Simulation summary

crystal & case & theory & remark & result \\
\hline
reconstructed bare monoclinic HfO$_{2}$(001) with O then replaced by 2 F at 2.8 per nm² & recoil ejection of HfF from the surface, kick along the outward normal to the group HfF as a whole with ligands that it shared with its neighbours, which has 4 Hf-O, 1 Hf-F and 1 F-Hf bonds to the surface and whose Hf lies 1.21 Å below the highest atom, 1.06 nm² cell at 0 K & DFT-r2SCAN & not checked against measurements & frozen-geometry removal energy E$_{rem}$ of neutral HfF 20.22 eV \\
amorphous InGaZnO4 & O atom (bonded to 2 In and 2 Ga; to 2 In and 1 Ga without the defect; 2.93 Å from the defect) at an O vacancy with one H 2.6 Å away (charge -1; as H on metal; the missing O was bonded to 1 In, 1 Ga and 1 Zn; the metals nearest to the vacant site are In at 1.5 Å, Ga at 1.6 Å, Ga at 2.6 Å, Ga at 3.5 Å and Ga at 3.6 Å) & HSE06 on r²SCAN geometries & such values missed their lab check; a learned potential made the glass; the structure isn't a minimum in HSE06; metals trap two of the electrons, and in HSE06 such forms are almost never as stable as charge +1 & oxygen-17 quadrupolar coupling C_Q 3.45 MHz \\
bare MgO(100) & ordered monolayer of the phosphonic acid C8H19O3P (R-PO(OH)2 → RPO3H* + H*, R = octyl, H* on a surface anion), 4.55 molecules per nm², 2 per cell & r²SCAN+rVV10 on rev-vdW-DF2 geometries & not checked against measurements; protons moved, so the layer isn't quite the equation's product; the molecules pull a cation off the surface, and may etch it & per-molecule reaction energy ΔE$_{r}$ (from the uncoated surface and gaseous reactant, ΔE$_{r}$ < 0 favorable) -3.46 eV \\
[CrF$_{3}$(H$_{2}$O)$_{2}$]⁻(aq) & square pyramidal, quintet & B3LYP-D4/C-PCM with no outer waters & - & oxygen–hydrogen bond length for the most positive hydrogen 0.971 Å; zero-point energy 135.4 kJ mol⁻¹; CN_Cr 5 \\